First-principles data

Task: estimate the r²SCAN+SOC result for Mg4Ag3In (P4/mmm).
Answer: density of states within about 0.4 eV of the Fermi level 0.260 states/eV per atom

Q: What does r²SCAN+rVV10 give for Ni₃Cu₄ intermetallic (I4/mmm)?
A: The density of states within about 0.4 eV of the Fermi level is 0.765 states/eV per atom, the spin polarisation near the Fermi level is -37.85 % and the largest spin moment on one atom is 0.676 μB.

Q: What does BLYP give for MnAl intermetallic (Pm3̄m)?
A: The density of states within about 0.4 eV of the Fermi level is 1.168 states/eV per atom, the spin polarisation near the Fermi level is -50.84 % and the largest spin moment on one atom is 2.038 μB.
Measurements on MnAl (τ, P4/mmm) find an ordered moment of 1.94 μB (for Mn).

Task: estimate the vdW-DF2 result for Ag₇Al₃ intermetallic (P1̄).
Answer: density of states within about 0.4 eV of the Fermi level 0.272 states/eV per atom

Q: What does HSE03 give for a Mn atom occupying a Zr lattice site (Mn_Zr) (next to 4 Mo and 9 Zr) in Zr₅Mo intermetallic (P4/mmm) (1 out of 20)?
A: The density of states within about 0.4 eV of the Fermi level is 1.041 states/eV per atom, the spin polarisation near the Fermi level is 4.72 %, the net spin moment of the cell is 0.873 μB and the largest spin moment on one atom is 4.233 μB.

Task: estimate the DFT (LDA) result for a neutral Sn vacancy in Ti6Sn2O (Fm-3m) (36-atom cell).
Answer: density of states within about 0.4 eV of the Fermi level 1.046 states/eV per atom

Task: estimate the EV93 result for Nb₂V₃Al intermetallic (P6₃/mmc).
Answer: density of states within about 0.4 eV of the Fermi level 1.095 states/eV per atom

Q: What does DFT-HSE06 give for La2Au3Al4Ge (P-4m2)?
A: The density of states within about 0.4 eV of the Fermi level is 0.317 states/eV per atom.

Task: estimate the sX-LDA result for the niobium oxide NbO (Pm3̄m).
Answer: density of states within about 0.4 eV of the Fermi level 0.291 states/eV per atom

Q: What does DFT-HSE06 give for MgZrIn₆ intermetallic (P4/mmm)?
A: The density of states within about 0.4 eV of the Fermi level is 0.388 states/eV per atom.

Q: What does DFT-PBEsol give for the neutral O interstitial (Oᵢ) in Mo₄AgCuAl₁₀ intermetallic (Pmmm) (periodic cell with 32 atoms)?
A: The density of states within about 0.4 eV of the Fermi level is 0.228 states/eV per atom.

Task: estimate the DFT-r2SCAN result for RuIrCu2Al8 (P422).
Answer: density of states within about 0.4 eV of the Fermi level 0.399 states/eV per atom

Q: What does DFT-PBEsol give for Si substituting for C (site 2 of 2) in W4C3 (I4/mmm) (1 in 15)?
A: The density of states within about 0.4 eV of the Fermi level is 0.420 states/eV per atom.

Q: What does r²SCAN-L give for ScTa₂Al₄ intermetallic (I4/mmm)?
A: The density of states within about 0.4 eV of the Fermi level is 0.461 states/eV per atom.

Task: estimate the DFT-r2SCAN result for a neutral vacancy on the In sublattice (V_In) in Ni₄AgIn intermetallic (F4̄3m) (periodic cell with 24 atoms) (remark: not the ground state; doubtful).
Answer: density of states within about 0.4 eV of the Fermi level 1.036 states/eV per atom

Q: What does LAK give for Ba₂Ir₂S₃O (Pm)?
A: The density of states within about 0.4 eV of the Fermi level is 0.399 states/eV per atom.

Q: What does DFT-r2SCAN give for Cu substituting for Fe (next to 6 Fe, 2 Ni and 4 Pt) in Fe3Pt2Ni3 (P4mm) (1 in 12)?
A: The density of states within about 0.4 eV of the Fermi level is 0.719 states/eV per atom, the spin polarisation near the Fermi level is -61.72 %, the net spin moment of the cell is 46.11 μB and the largest spin moment on one atom is 3.271 μB.

Q: What does DFT-r2SCAN give for a neutral vacancy on the Ni sublattice (V_Ni) in Fe₇Pt₃Ni₂ intermetallic (P2/m) (periodic cell with 24 atoms)?
A: The density of states within about 0.4 eV of the Fermi level is 0.667 states/eV per atom, the spin polarisation near the Fermi level is -60.10 %, the net spin moment of the cell is 47.15 μB and the largest spin moment on one atom is 3.189 μB.

Q: What does DFT-r2SCAN give for Au₅AgZn₄ intermetallic (P4/mmm)?
A: The density of states within about 0.4 eV of the Fermi level is 0.232 states/eV per atom.

Task: estimate the DFT-PBEsol result for FePd₆Hg intermetallic (P4/mmm).
Answer: density of states within about 0.4 eV of the Fermi level 0.880 states/eV per atom, spin polarisation near the Fermi level -17.73 % and largest spin moment on one atom 3.220 μB

Task: estimate the TM result for Ba₃Ag₂ intermetallic (R3̄).
Answer: density of states within about 0.4 eV of the Fermi level 1.043 states/eV per atom

Task: estimate the DFT-r2SCAN result for Nb₅WC₂N₄ (Imm2).
Answer: density of states within about 0.4 eV of the Fermi level 0.311 states/eV per atom

Task: estimate the DFT (LDA) result for a neutral vacancy on the Ru sublattice (V_Ru) in scandium ruthenium nickel silicide ScRuNiSi₂ (I4̄m2) (periodic cell with 25 atoms).
Answer: density of states within about 0.4 eV of the Fermi level 0.499 states/eV per atom

Q: What does OFR2 give for a neutral Ag interstitial in SrAg2BiF8 (P-1) (36-atom cell) (remark: doubtful: the average over energy may be far from the value at the Fermi level itself, and can even change the other way)?
A: The density of states within about 0.4 eV of the Fermi level is 0.556 states/eV per atom.